First-principles data

bare NiAl(110), Br atom (in Br3Si; bonded to Si; one of 2 alike) of reacted SiBr4 (split into Br3Si (on Al and Ni) and Br (on Al and Ni)), coverage 1.08 per nm² by r2SCAN+rVV10 (remark: other products may be lower) => d_Br-Si 2.25 angstrom, height z (z = 0 at the top heavy atom of the adsorbate-free surface) 3.5 angstrom
bare Si(100) slab with p(2×2) dimer buckling, Br atom (bonded to Si of the surface) of reacted HBr (split into Br (on Si) and H (on Si)), θ = 0.85 nm⁻² by r2SCAN+rVV10 (remark: other products may be lower) => bond length between adsorbate Br and surface Si 2.25 angstrom, height z (z = 0 at the top heavy atom of the adsorbate-free surface) 1.8 angstrom
dehydrated amorphous SiO2 with strained, exposed Si sites and 1.4 free OH/nm², Br atom (bonded to Si of the surface; accepting an H bond from O) of reacted HfBr4 (split into Br3Hf (on O and Si) and Br (on Si)), θ = 0.69 nm⁻² by r2SCAN+rVV10 (remark: one small patch, and a learned potential made the glass; the surface is metastable, as it has a lower form; other products may be lower) => bond length between adsorbate Br and surface Si 2.20 angstrom, accepted H-bond length (H···acceptor, O donor) 2.62 angstrom, height z (z = 0 at the top heavy atom of the adsorbate-free surface) 0.0 angstrom
clean Ru(0001), Br atom (in BrSi; bonded to Si) of reacted SiBr4 (split into BrSi (on Ru) and 3 × Br (on Ru)), θ = 0.99 nm⁻² by r2SCAN+rVV10 (remark: other products may be lower) => d_Br-Si 2.22 angstrom, height z (z = 0 at the top heavy atom of the adsorbate-free surface) 3.9 angstrom